DFT results

Compound & Symmetry & System & Theory & Remark & Result \\
\hline
Eu3Cu2Zn2P4 & P-3m1 & Sb substituting for P (4-fold site), 1 in 12 & DFT (PBEsol) & - & cell parameter a 4.030 Å; lattice parameter c 14.86 Å; mean distance between the dopant and its 4 nearest neighbours 2.633 Å; per-atom volume change ΔV/V_0 2.245 % \\
Au4In4Sn3Sb & P1 & neutral Au vacancy defect (next to 5 In and 3 Sn), 36-atom simulation cell & mBEEF & - & electronic density of states near the Fermi level (within about 0.4 eV) 0.379 states/eV per atom \\
Ba6Pt2PdAu & R3 & - & WC & - & electronic density of states near the Fermi level (within about 0.4 eV) 0.554 states/eV per atom \\
CuNiO2(100) surface & C2/m & thickness t = 7.2 Å & r2SCAN meta-GGA & doubtful & E_vac − E_VBM 5.1 eV \\
δ-AuSn & P63/mmc & Ge substituting for Au, 1 in 16 & DFT (PBEsol) & - & electronic density of states near the Fermi level (within about 0.4 eV) 0.362 states/eV per atom \\
BaSrBiAt(11-20) surface & R3m & thickness t = 5.0 Å & DFT (PBEsol) & - & E_vac − E_VBM 3.6 eV \\
Y2Pd2Al(100) surface & P4/mbm & thickness t = 11.1 Å & DFT (PBEsol) & - & electronic density of states near the Fermi level (within about 0.2 eV) 0.680 states/eV per atom \\
ScAl5N6 & P31m & neutral Al vacancy defect (site 2 of 2), 36-atom simulation cell & HSE06 hybrid DFT & - & average displacement of first-nearest-neighbor atoms away from the defect site 0.130 Å; maximum atomic displacement in the host lattice 0.201 Å \\